Calculated properties

harmonic transition-state theory on r2SCAN+rVV10//rev-vdW-DF2 predicts that the reaction MoH2Cp2* → MoHCp2* + H* on Mo/N-terminated β-Mo2N(001) (remark: the same calculation in rev-vdW-DF2 missed its lab check on barriers; an adsorbate's ring lies on the surface, and has nearly left its metal; it probably has a faster way to split) has a log₁₀ of the forward rate constant k$_{f}$ (s⁻¹) at 200 °C of 9.1, a log₁₀ of the forward rate constant k$_{f}$ (s⁻¹) at 300 °C of 9.8, a log₁₀ of the forward rate constant k$_{f}$ (s⁻¹) at 400 °C of 10.4 and a log10 of the backward rate constant in site⁻¹ s⁻¹ at 300 °C and unit coverages of 11.0.
r2SCAN+rVV10 predicts that Zr-doped layered hexagonal Al$_{0.75}$Sc$_{0.25}$N with charge-compensating cation vacancies (Zr on 6.25%, vacancies on 2.08% of cation sites), layers held flat (clamped to the wurtzite phase's (0001) plane at +3% biaxial strain, one quasi-random Al32Sc12Zr3N48 cell) has an effective coordination number of nitrogen of 4.1 and a d$_{mean}$(N), bond length of 1.978 angstrom.
r²SCAN gives hydrogen in an interstitial position neighboring hydrogen in an interstitial position in rhombohedral LaAlO$_{3}$ (R$\bar{3}$c) (charge 0, Ci symmetry, local vibrational mode: the 5th highest of 5, mainly a rattling of the whole H2 molecule) a kinetic energy distribution (KED) fraction for one of the two H atoms in the defect of 0.34, a fraction of the mode's kinetic energy on the other of the two defect H atoms of 0.34 and an angle of the mode eigenvector to the crystallographic c axis at the second of the defect's two hydrogen atoms of 54 deg.
ωB97M-V/SMD//B3LYP-D4 predicts that Si-O bond breaking by H2O in the water-solvated Si(OH)F$_{2}$-OSiH$_{3}$ cluster model of SiO$_{2}$ (2 further explicit waters, in pure water, associative path) (remark: this method missed its lab check) has a gas-phase electronic contribution to the activation free energy at 25 °C of -16.2 kJ/mol, an implicit solvation term in ΔG‡ (25 °C) of 12.0 kJ/mol, a ΔZPE‡ at 25 °C of 11.3 kJ/mol, a thermal enthalpy contribution to the Gibbs free energy of activation at 25 °C of -2.8 kJ/mol and a −TΔS contribution to ΔG‡ at 25 °C of 48.5 kJ/mol.
r2SCAN+rVV10//rev-vdW-DF2 gives adsorbed CCC on Co/Si-terminated CoSi$_{2}$(110) (remark: the same calculation in rev-vdW-DF2 missed its lab check) a formation energy (reference species: CH$_{4}$(g), H$_{2}$(g)) of 5.88 eV.
rev-vdW-DF2 gives CoCp(CO)2 adsorbed on bare Ta(110) (coverage 0.81 per nm², intact) a closest bonding distance of adsorbate C to surface Ta of 2.13 angstrom.
DD-RSH-CAM gives palladium replacing lanthanum in bixbyite La$_{2}$O$_{3}$ (on the 8a site with 6 O neighbours at a mean 2.45 Å) a d$_{NN}$(Pd–O) at q = +3 of 1.96 angstrom, a Pd displacement from the ideal lattice site, charge state +3 of 0.32 angstrom, a d$_{NN}$(Pd–O) at q = +1 of 2.08 angstrom, a Pd displacement from the ideal lattice site, charge state +1 of 0.00 angstrom, a d$_{NN}$(Pd–O) at q = -1 of 2.42 angstrom and a Pd displacement from the ideal lattice site, charge state -1 of 0.00 angstrom.
GGA-PBEsol predicts that a vacant oxygen site neighboring chlorine replacing oxygen in argutite (GeO$_{2}$) (in the lowest form on its migration path) (remark: the pair may not be bound; a rival form or path lies close; not checked against measurements) has a lowest diagonal component of the elastic dipole tensor in its principal axes, for charge state +3 and a Fermi level at the valence band edge (positive if it swells the crystal) of 18.8 eV, a middle principal elastic dipole moment at charge +3, Fermi level at VBM (sign convention: positive expands the crystal) of 23.9 eV and a highest elastic dipole principal value for the defect with charge +3, Fermi level at the top of the valence band (expansion positive) of 25.7 eV.
HISS predicts that C replacing O, with added H, close to the interface of the a-SiO$_{2}$/a-InGaZnO$_{4}$ heterostructure, model no. 2 (6.6 Å into the amorphous InGaZnO4 from interface 1) (remark: one site in one model; one charge is only metastable; the defect moves or rebonds away from this site; a nearby site is lower; a lower state of another sort isn't counted; includes a wider rearrangement of the stack; an unsure charge correction; its depth differs with its charge; the same calculation in HSE06 missed its lab check) has a +4/+3 CTL referenced to the VBM of amorphous InGaZnO$_{4}$ of 7.19 eV.
B2GP-PLYP-D3(BJ)//ωB97X-D3(BJ) gives gaseous TiCl4(AsH3) (name: (arsine)tetrachlorotitanium) (remark: not checked against measurements) an adiabatic electron affinity for forming the anion as weakly bound fragments of 2.62 eV and a VDE (anion optimizes to a loose complex of fragments) of 3.10 eV.
optB88-vdW//rev-vdW-DF2 predicts that CH4 adsorbed on Al-terminated γ-TiAl(110) precovered with 10.2 CH3 per nm² (1.37 nm² cell) (remark: the same calculation in rev-vdW-DF2 missed its lab check on clean surfaces; the surface itself rearranges; the layer rearranges into a lower form than its reference; may include a further rebuilding of the surface) has an E$_{ads}$ (negative if bound) of -0.17 eV and a coverage-induced change in adsorption energy from the clean surface (positive if weaker) of -0.02 eV.
GGA-PBEsol gives the band of the Si-O stretch of OH bonded to Hf and Si (one mode per cell) at the reacting site after the step O-H* + HfCl4 → O-HfCl3* + HCl on amorphous SiO$_{2}$ surface with 4.1 OH groups per nm² (1.5 nm² cell) (remark: one small patch, and a learned potential made the glass; the product may have lower forms) a bond length averaged over the stretching bonds of 1.688 angstrom.
RPBE//rev-vdW-DF2 predicts that SiH3N(CH3)2 adsorbed on Si-terminated PtSi(011) (axes b < a < c) precovered with 3.8 N(CH3)2 per nm² (1.58 nm² cell) (remark: the same calculation in rev-vdW-DF2 missed its lab check on clean surfaces) has an E$_{ads}$ (negative if bound) of 1.73 eV and a coverage-induced change in adsorption energy from the clean surface (positive if weaker) of 2.03 eV.
r2SCAN on PBEsol geometries predicts that Hf on Ag's site at the 1/2⟨110⟩ edge dislocation in Ag (Fm$\bar{3}$m) (Burgers vector 1/2⟨110⟩, line along ⟨112⟩, glide plane (111), one defect per 9.9 Å of line) (remark: this method missed its lab check) has a dislocation binding energy E$_{b}$ (E$_{b}$ > 0 means attraction) of 0.05 eV.
rev-vdW-DF2//r2SCAN+rVV10 predicts that the etch step (*Si)2(*SiBr)SiBr + NH3(g) → (*Si)2(*SiBr)Si(NH2) + HBr(g) (NH3 replacing Br) on Br/Si(100)-(2×1) with Br-Si-Si-Br dimers (1.18 nm² cell) (remark: r2SCAN+rVV10 missed its lab check on barriers) has a forward barrier from the adsorbed state of 0.42 eV, a relative TS energy (separated reactants = 0) of 0.25 eV, a reverse barrier height (from an intermediate state) of 0.26 eV and an overall energy barrier (largest increase from any state to a subsequent one, including desorption) of 0.59 eV.
r2SCAN+rVV10//rev-vdW-DF2 gives the formation of IrF$_{5}$* and F* from IrF$_{6}$* on the Al/Ir-terminated IrAl(110) slab with Al preadsorbed at an areal density of 3.9 nm⁻² (1.02 nm² cell) (remark: the same calculation in rev-vdW-DF2 missed its lab check on clean surfaces' barriers; only an estimate, as no saddle converged; the clean surface's value is doubtful) an E$_{TS}$(covered) − E$_{TS}$(clean), both relative to the gas phase of -3.87 eV.
GGA-PBEsol predicts that the nickel-containing Σ = 5 (001) twist boundary in face-centred cubic Rh (substituting for Rh, 1.38 solute atoms per nm²) (remark: the functionals differ on the solute's moment) has a Ni impurity moment of 0.00 μB.
r²SCAN predicts that interstitial Li at the As core of the perfect 60° dislocation in GaAs (F-43m) (Burgers vector 1/2⟨110⟩, line along ⟨110⟩, glide plane (111), core structure: glide set, with a 5/7 ring and a single period, one defect per 16.0 Å of line) has a nearest-neighbour distance of Li in the bulk, charge state +1 of 2.50 angstrom and a q_Löwdin(Li), bulk, defect charge +1 of 0.76 e.
optB88-vdW//rev-vdW-DF2 predicts that HCl on Cl-precovered (8.2 Cl/nm²) Ru/Si-terminated CsCl-type RuSi(110) (0.97 nm² cell) (remark: the same calculation in rev-vdW-DF2 missed its lab check on clean surfaces; the surface itself rearranges; the layer has a lower arrangement that the search missed; the search may have missed a lower arrangement of the layer; it binds differently on the clean surface) has a coverage-induced change in adsorption energy from the clean surface (positive if weaker) of -0.06 eV.
HSE06-D3(BJ) predicts that the band of the skeletal bend at CH bonded to two C and Ru (mixed with the antisymmetric Ru-C stretch of CH bonded to two C and Ru; the lower in wavenumber of 2 such; 2 modes per cell) at the reacting site after the step N-H* + RuCp2 → N-Ru(C5H5)* + CpH on β-Si$_{3}$N$_{4}$(0001) with surface densities of 6.0 nm⁻² for NH$_{2}$ and 6.0 nm⁻² for NH (1.5 nm² cell) (remark: not checked against measurements; the product may have lower forms) has a surface-normal component of the infrared intensity per cell of 0.5 km/mol.
r2SCAN with HSE06 band edges predicts that beryllium replacing bismuth in ferroelectric SrBi$_{2}$Ta$_{2}$O$_{9}$ (remark: the host's gap is unsure; the carriers probably lie mostly on the host's atoms; this method missed its lab check) has an E(+3/-1) - E$_{VBM}$ of 1.10 eV and an E$_{CBM}$ - E(+3/-1) of 2.67 eV.
harmonic transition-state theory on optB88-vdW//rev-vdW-DF2 gives Al(CH$_{3}$)$_{2}$Cl* → Al(CH$_{3}$)Cl* + CH$_{3}$* on the (110) face of NiAl, Al/Ni-terminated, with 3.2 PF$_{3}$ nm⁻² preadsorbed (0.94 nm² cell) (remark: the same calculation in rev-vdW-DF2 missed its lab check on clean surfaces' barriers; may be too fast, as any rise to the separated fragments isn't counted) a decadic logarithm of the reactive sticking coefficient at 300 °C in the absence of blocking by the layer of -2.1.
r²SCAN predicts that an In atom (bonded to 5 O; 3.82 Å from the defect) at an O vacancy holding one H (charge -1; as H on metal; the missing O was bonded to 2 In and 1 Ga; nearest metals In at 1.9 Å, In at 2.0 Å, Ga at 2.8 Å, In at 3.4 Å and In at 3.4 Å) in amorphous indium gallium oxide with an atomic In:Ga ratio of 2:1 (remark: such values missed their lab check, which had only other elements; a learned potential made the glass; it may ionize in a larger cell; metals trap two of the electrons, and in HSE06 such forms are almost never as stable as charge +1; includes a lasting rearrangement of the glass; the sign means little, as η is near 1) has a QCC C_Q for In-115 of -237 MHz and a quadrupole asymmetry parameter η of 0.98.
TASK predicts that interstitial H near the interface of SiO2 on Si0.5Ge0.5(001) strained to Si (1.1 Å into the amorphous SiO2 from interface 2, bonded to 2 Si at charge +1, bonded to 1 Si at charge -1) (remark: one site in one model; its rebonding leaves an atom further out short of a bond; its depth differs with its charge; the same calculation in HSE06 missed its lab check) has a spacing of the (q/q−1) and (q+1/q) charge transition levels, U_eff = ε(q/q−1) − ε(q+1/q), at q = 0 of 0.21 eV.
RPBE at r2SCAN's lattice gives fluorine in an interstitial position neighboring boron replacing carbon in 4H-SiC (P6$_{3}$mc) (4H polytype, charge +1, Cs symmetry) a bond length r(B–F) in the defect centre of 1.448 angstrom.
PBEsol ΔSCF on r2SCAN+rVV10 geometries gives an O atom (bonded to O, and to O of the surface) of intact adsorbed O3 on bare monoclinic HfO2(001) (coverage 0.95 per nm²) (remark: its lab check passed, but had no case like this; the surface is metastable, as it has a lower form; at best metastable, as a reacted form is lower; a bond of the surface opens; less sure, as electrons probably drifted into a level that the hole pulls down) an O 1s BE (vs. E$_{vac}$ of the adsorbate-free surface, one-point calibration to experiment) of 540.82 eV and an O 1s relative binding energy (substrate line set to zero) of 4.64 eV.
r²SCAN predicts that Cu_W at the coincidence interface of tetragonal WSi$_{2}$(110) with 3C-SiC(111) terminated by Si (substituting on the most open W site, one solute atom per 0.71 nm², matched at 4:9 surface cells, rotated by 0.2°, SiC strained by -1.7% and -2.5%) (remark: not checked against measurements; an idealized interface, with no sites tried inside the SiC) has an energy change on moving the solute from a substitutional site in bulk WSi$_{2}$ to the segregation site of -1.86 eV.
r2SCAN+rVV10 on rev-vdW-DF2 geometries gives an ordered monolayer of the carboxylic acid C7H5F9O2 (R-COOH → RCOO* + H*, R = 1H,1H,2H,2H-perfluorohexyl, H* on a surface anion) on bare AlN(10-10) (3.24 molecules per nm², 1 per cell) (remark: this kind of calculation missed its lab check; such changes were mostly too negative) a Φ$_{coated}$ − Φ$_{uncoated}$ (step in E$_{vac}$ at zero band bending) of -0.04 eV.
HSE06 on r2SCAN+rVV10 geometries gives tetragonal (P42/nmc) HfO$_{2}$ with S on 6.25% of the anion sites (stress-free, Hf32O60S4 cell) (remark: the same calculation in r2SCAN+rVV10 missed its lab check; the tetragonal cell is distorted, and is tetragonal only on average) an energy referenced to the polar Pca21 structure of 39.9 meV per formula unit.
rev-vdW-DF2//r2SCAN+rVV10 predicts that a rearranged form of amorphous Ta2O5 with OH, after replacing 0.8 OH per nm² by Br (1.27 nm² cell) (remark: one patch of a glass that a learned potential made; the starting surface has a lower form) has a vacuum-level shift ΔE$_{vac}$ from the unmodified surface, with the slab-interior potential as reference of 0.23 eV.
GGA-PBEsol gives the band of the C-H stretch of CH3 bonded to N (the lower in wavenumber of 2 such; 2 modes per cell) at the reacting site before the step NMe2* → MeN=CH2* + H* (earlier: NMe2 is adsorbed alone) on bare (110)-oriented Mo (1.1 nm² cell) (remark: such values missed their lab check in r2SCAN+rVV10) an ω$_{harm}$ (intensity-weighted mean) of 2746 cm^-1.
TASK on r2SCAN+rVV10 geometries gives the Ru/o-ZrO$_{2}$/Ru stack in short circuit ((111)-oriented Pca2_1 film, (0001)-oriented metal) (6 cation planes thick, hcp Ru strained to fit the film, abrupt single-domain model, polarization counted from cubic fluorite, with 1/2 N added for each outermost cation at its top interface, polarized toward the top interface) (remark: the same calculation in HSE06 missed its lab check) an electron barrier Φ$_{e}$ at the interface with negative bound polarization charge of 2.03 eV, an electron barrier height for polarization directed toward the interface of 2.40 eV, a Schottky barrier for holes Φ$_{Bp}$ (P away from the contact) of 3.08 eV and a depth of the valence-band maximum below the electrode Fermi level (P toward the interface) of 2.70 eV.